{"formula": "tetragonal Ca1 Mn1 Si1", "sg": "I4/mmm, no. 139", "xc": "r2SCAN", "mass per unit volume [g/cm³]": 3.27, "energy relative to the most stable decomposition products [meV atom⁻¹]": 37, "atomization energy per atom [eV/atom]": 3.81, "density of states at the Fermi level [per eV per atom]": 0.13}